Q: What does r2SCAN meta-GGA give for the (10-10) kappa-phase CoMo4Hf9 surface (without spin polarization)?
A: The γ_surf is 2.28 J/m².

Q: What does r2SCAN+rVV10 give for the (1 0 0) tetragonal Zn2SeS surface (space group P-4m2, no. 115)?
A: The γ_surf is 0.61 J/m².

Task: estimate the r2SCAN meta-GGA result for the (3 1 0) bcc Cr surface.
Answer: γ_surf 2.67 J/m²
Experiment gives Cr (bcc, Im-3m) a mean surface energy of 2.2 J/m².

Q: What does r2SCAN+rVV10 give for the (0 0 1) monoclinic HgAg2SiTeSe3 surface (space group Cm, no. 8)?
A: The γ_surf is 0.36 J/m².

Q: What does r2SCAN meta-GGA give for the (1 0 0) cubic PdNa6F8 surface (space group Fm-3m, no. 225)?
A: The γ_surf is 0.33 J/m².

Q: What does r2SCAN+rVV10 give for the (103) surface of RbPb2Sn2 (space group I4/mmm)?
A: The γ_surf is 0.38 J/m².

Task: estimate the r2SCAN meta-GGA result for the (1 1 1) tetragonal AuMg2 surface (space group I4/mcm, no. 140).
Answer: γ_surf 0.98 J/m²

Q: What does r2SCAN meta-GGA give for the (010) surface of GdTaO4 (space group P2/c)?
A: The γ_surf is 0.81 J/m².

Q: What does r2SCAN+rVV10 give for the (1 1 2) tetragonal GaCu3Te4 surface (space group I-42m, no. 121)?
A: The γ_surf is 0.61 J/m².

Task: estimate the r2SCAN+rVV10 result for the (001) surface of CuIn3P2Se2 (space group P-4m2) (remark: may be polar).
Answer: γ_surf 1.06 J/m²

Task: estimate the r2SCAN meta-GGA result for the (1 2 1) orthorhombic In4Mg4Ca3 surface (space group Immm, no. 71).
Answer: γ_surf 0.71 J/m²

Q: What does r2SCAN meta-GGA give for the (100) surface of MnFe2Co4Ge (space group I4/mmm)?
A: The γ_surf is 2.40 J/m².

Task: estimate the r2SCAN meta-GGA result for the (102) surface of YMg4Pd (space group Pmma).
Answer: γ_surf 1.04 J/m²

Q: What does r2SCAN meta-GGA give for the (20-1) surface of Y3Pt4Ge6 (space group P21/m)?
A: The γ_surf is 1.20 J/m².

Task: estimate the r2SCAN meta-GGA result for the (21-31) surface of SrPdAu4 (space group P-6m2).
Answer: γ_surf 1.01 J/m²

Task: estimate the r2SCAN meta-GGA result for the (0 1 3) orthorhombic Ga8Sr3 surface (space group Immm, no. 71).
Answer: γ_surf 0.78 J/m²